Calculated properties

HfNb3C2P2 (space group P3m1, #156), cell parameters taken from TiNb3C2P2 by HSE12s+SOC -> theoretical band gap 0.00 eV
wolframite InTaO4 (space group P2/c, #13) by TASK -> theoretical band gap 4.96 eV